Computed values

The (100) surface of Ca2PdPt3Ge4 in P-4m2 (ending in CaPdPtGe2 over CaPt2Ge2 and, on the other side, ending in CaPt2Ge2 over CaPdPtGe2) was studied in DFT (r2SCAN), where its mean surface energy equals 0.97 J/m² and its mean tensile surface stress averaged over directions equals 1.4 N/m. Within DFT (r2SCAN), the (010) surface of TiW in Pmmn (ending in TiW over TiW) is found to have a mean surface energy of 2.81 J/m² and a mean tensile surface stress averaged over directions of 1.9 N/m. A (010) slab of V4Si2C in No. 55 (outermost layer V, subsurface C and, on the other side, outermost layer Si, subsurface V) was studied in DFT (r2SCAN), where its mean surface energy equals 2.73 J/m² and its mean tensile surface stress averaged over directions equals 0.8 N/m. Within r2SCAN+rVV10, a (001) slab of Ag3Hg2In3Te8 in No. 81 (outermost layer a half layer of Hg, subsurface 2 Te) is found to have a mean surface energy of 0.24 J/m² and a mean tensile surface stress averaged over directions of 0.3 N/m. A (11-20) slab of Sc6FeGa2 in No. 189 (outermost layer 2 Sc, subsurface FeGa2 and, on the other side, outermost layer Sc, subsurface 2 Sc) was studied in DFT (r2SCAN), where its mean surface energy equals 1.27 J/m² and its mean tensile surface stress averaged over directions equals 1.5 N/m. A (10-1) slab of ordered Mg0.75Zn0.25O in No. 8 (outermost layer Mg2O2, subsurface MgZnO2 and, on the other side, outermost layer MgZnO2, subsurface Mg2O2) was studied in DFT (r2SCAN), where its mean surface energy equals 1.40 J/m², its filled surface states above valence top equals 0.55 eV and its mean tensile surface stress averaged over directions equals -1.2 N/m. Within DFT (r2SCAN), a (100) slab of CaAu5 in No. 216 (outermost layer Au, subsurface 2 Au and, on the other side, outermost layer 2 Au, subsurface Ca) is found to have a mean surface energy of 0.89 J/m² and a mean tensile surface stress averaged over directions of 1.4 N/m. Within DFT (r2SCAN), a (100) slab of Y3Au3Sb4 in No. 220 (outermost layer YAu, subsurface 2 Sb and, on the other side, outermost layer 2 Sb, subsurface Y2Au2) is found to have a mean surface energy of 1.00 J/m², a filled surface states above valence top of 0.36 eV and a mean tensile surface stress averaged over directions of 0.0 N/m. A (010) slab of LaPdIn4 in No. 63 (outermost layer 2 In, subsurface In and, on the other side, outermost layer In, subsurface La) was studied in DFT (r2SCAN), where its mean surface energy equals 0.89 J/m² and its mean tensile surface stress averaged over directions equals 0.8 N/m. The (111) surface of Ni2TaAl in Fm-3m (ending in Al over Ni and, on the other side, ending in Ni over Ta) was studied in DFT (r2SCAN), where its mean surface energy equals 2.48 J/m² and its mean tensile surface stress averaged over directions equals 0.8 N/m. A (001) slab of Ho3Ag4Sn4 in No. 71 (outermost layer a half layer of Ho, subsurface 2 Ag and, on the other side, outermost layer a half layer of Ho, subsurface HoSn2) was studied in DFT (r2SCAN), where its mean surface energy equals 1.13 J/m² and its mean tensile surface stress averaged over directions equals 0.6 N/m. A (001) slab of ZrMoN2 in No. 62 (outermost layer Mo, subsurface 2 N and, on the other side, outermost layer Zr, subsurface N) was studied in DFT (r2SCAN), where its mean surface energy equals 2.42 J/m² and its mean tensile surface stress averaged over directions equals -0.7 N/m. Within DFT (r2SCAN), a (221) slab of Ta4CN3 in No. 221 (outermost layer Ta2CN, subsurface Ta2N2 and, on the other side, outermost layer Ta2N2, subsurface Ta2CN) is found to have a mean surface energy of 2.30 J/m² and a mean tensile surface stress averaged over directions of 0.4 N/m. A (100) slab of Sr2Ti6O13 in No. 12 (outermost layer O, subsurface Sr and, on the other side, outermost layer Sr, subsurface O) was studied in r2SCAN+U, where its mean surface energy equals 0.97 J/m², its filled surface states above valence top equals 0.38 eV and its mean tensile surface stress averaged over directions equals 0.7 N/m. A (013) slab of La5N4F in No. 71 (outermost layer a half layer of La, subsurface F and, on the other side, outermost layer a half layer of La, subsurface N, La and N) was studied in DFT (r2SCAN), where its mean surface energy equals 0.99 J/m² and its mean tensile surface stress averaged over directions equals 0.1 N/m. A (111) slab of A15 V3Ir (outermost layer 3 V, subsurface Ir and, on the other side, outermost layer Ir, subsurface 3 V) was studied in DFT (r2SCAN), where its mean surface energy equals 3.43 J/m² and its mean tensile surface stress averaged over directions equals 2.9 N/m. A (100) slab of manganese disilicide (MnSi2) in No. 123 (outermost layer Mn, subsurface 2 Si and, on the other side, outermost layer 2 Si, subsurface Mn) was studied in DFT (r2SCAN), where its mean surface energy equals 2.00 J/m² and its mean tensile surface stress averaged over directions equals -0.8 N/m. A (100) slab of Heusler Co2NbAl in No. 225 (outermost layer 2 Co, subsurface NbAl and, on the other side, outermost layer NbAl, subsurface 2 Co) was studied in DFT (r2SCAN), where its mean surface energy equals 3.01 J/m² and its mean tensile surface stress averaged over directions equals 3.2 N/m. A (100) slab of Sc2Mg2CuAgAu2 in No. 115 (outermost layer ScMgCuAu, subsurface ScMgAgAu and, on the other side, outermost layer ScMgAgAu, subsurface ScMgCuAu) was studied in DFT (r2SCAN), where its mean surface energy equals 1.18 J/m² and its mean tensile surface stress averaged over directions equals 0.9 N/m. Within r2SCAN+rVV10, a (100) slab of niobium trisulfide-HP in No. 11 (outermost layer S, subsurface S, Nb, 2 S and S and, on the other side, outermost layer S, subsurface S, Nb, S, S, S, S and Nb) is found to have a mean surface energy of 0.46 J/m² and a mean tensile surface stress averaged over directions of 0.3 N/m. A (10-11) slab of Pd3CuAl4 in No. 146 (outermost layer CuAl, subsurface PdAl and, on the other side, outermost layer PdAl, subsurface PdAl and PdAl) was studied in DFT (r2SCAN), where its mean surface energy equals 1.52 J/m² and its mean tensile surface stress averaged over directions equals 1.3 N/m. The (100) surface of Y2RuZn in P4/mmm (ending in 2 Y over RuZn and, on the other side, ending in RuZn over 2 Y) was studied in DFT (r2SCAN), where its mean surface energy equals 1.61 J/m² and its mean tensile surface stress averaged over directions equals 0.7 N/m. Within DFT (r2SCAN), the (101) surface of Ca2Pt4P3 in I-4m2 (ending in Ca over Pt, Ca and P and, on the other side, ending in Pt over P, Pt, P, Pt and P) is found to have a mean surface energy of 1.25 J/m² and a mean tensile surface stress averaged over directions of 1.1 N/m. A (0001) slab of HoCuSi in No. 194 (outermost layer CuSi, subsurface Ho and, on the other side, outermost layer Ho, subsurface CuSi) was studied in DFT (r2SCAN), where its mean surface energy equals 1.88 J/m² and its mean tensile surface stress averaged over directions equals 1.8 N/m. A (101) slab of AgCuHgGeTe4 in No. 82 (outermost layer a half layer of Te, subsurface Hg and, on the other side, outermost layer a half layer of Te, subsurface Ag) was studied in r2SCAN+rVV10, where its mean surface energy equals 0.50 J/m² and its mean tensile surface stress averaged over directions equals 0.6 N/m. A (100) slab of Cu3SnO4 in No. 8 (outermost layer 3 O, subsurface CuO and, on the other side, outermost layer Sn, subsurface 2 Cu) was studied in DFT (r2SCAN), where its mean surface energy equals 0.38 J/m² and its mean tensile surface stress averaged over directions equals 2.1 N/m. A (100) slab of magnetite (ferroferric oxide) in No. 227 (outermost layer Fe, subsurface Fe2O4 and, on the other side, outermost layer Fe2O4, subsurface Fe) was studied in DFT (r2SCAN), where its mean surface energy equals 1.24 J/m² and its mean tensile surface stress averaged over directions equals -0.2 N/m. Within DFT (r2SCAN), a (010) slab of Ni3Sn in No. 59 (outermost layer NiSn, subsurface 2 Ni and, on the other side, outermost layer 2 Ni, subsurface NiSn) is found to have a mean surface energy of 1.97 J/m² and a mean tensile surface stress averaged over directions of 0.7 N/m. The (11-1) surface of Cu2Ga2Se3S in C2 (ending in CuGaSeS over GaSe2 and, on the other side, ending in Cu over GaSe2) was studied in DFT (r2SCAN), where its mean surface energy equals 0.45 J/m² and its mean tensile surface stress averaged over directions equals 0.5 N/m. Within DFT (r2SCAN), a (100) slab of DyFe4Al8 in No. 139 (outermost layer DyAl4, subsurface Al and, on the other side, outermost layer Al, subsurface Al and 4 Fe) is found to have a mean surface energy of 1.65 J/m² and a mean tensile surface stress averaged over directions of 1.3 N/m. Within DFT (r2SCAN), a (110) slab of ZrCu in No. 8 (outermost layer Cu, subsurface Zr and Zr and, on the other side, outermost layer Zr, subsurface Cu and Zr) is found to have a mean surface energy of 1.73 J/m² and a mean tensile surface stress averaged over directions of 0.9 N/m. Within DFT (r2SCAN), a (0001) slab of La3IrAl3Si2 in No. 189 (outermost layer Al3Si2, subsurface La3Ir and, on the other side, outermost layer La3Ir, subsurface Al3Si2) is found to have a mean surface energy of 1.65 J/m² and a mean tensile surface stress averaged over directions of 2.4 N/m.